Simulation summary

According to rev-vdW-DF2, the decomposition of surface-bound CH3OH to surface-bound CH3O and H on Ru(10-15) with 8.9 coadsorbed O atoms per nm² (1.35 nm² cell) (remark: the layer rearranges into a higher form than its reference, and a lower one may exist; the search may have missed a lower arrangement of the layer) has a O-H distance in the transition state (breaking bond) of 1.43 Å, a magnitude of the transition state's imaginary frequency (rigid slab) of 1152 cm-1, a net Bader charge on the adsorbate in the transition state of -0.25 e and a zero-point correction to the forward barrier of -0.25 eV.